When SrCsCl3 in Cmcm (biaxially strained by +0.75% in the (100) plane) is calculated with PBEsol+D3(BJ) (remark: doubtful: it relaxed to a cell whose proportions differ from the given one's by over 8%), the cell volume per atom is 30.3 Å^3/atom.
We ran PET-MAD-S 1.6+D3(BJ) (machine-learned potential) on In4AlSb5 in R3m and found that its elastic stiffness constant C44 is 19.77 GPa, its Hill-averaged Poisson ratio is 0.293, its empirical Vickers hardness estimate is 3.337 GPa, its longitudinal wave velocity of the polycrystalline aggregate is 3.720 km/s, its vt (polycrystal) is 2.011 km/s and its Debye temperature from elastic constants is 207.8 K.